Simulation summary

With PW6B95-D3(BJ)//ωB97X-D3(BJ) (ωB97X-V for some structures), we obtain for the oxidative addition Ru(C$_6$H$_6$)(g) + PH$_3$(g) → RuH(C$_6$H$_6$)(PH$_2$)(g) (remark: the same calculation in ωB97M-V missed its lab check on transition metals' reaction enthalpies) a ΔH of reaction at 298 K of -206.2 kJ/mol.
With rev-vdW-DF2, we obtain for the band of the C-H stretch of CH3 bonded to N (the lower in wavenumber of 2 such; one mode per cell) at the reacting site after the step SiMe3(NMe2) → SiMe3* + NMe2* on Mo(110)-(2×1)-O surface, 0.5 ML O in threefold hollows (lateral cell size 1.1 nm²) (remark: the product may have lower forms) an average length of the stretching bonds of 1.117 Å.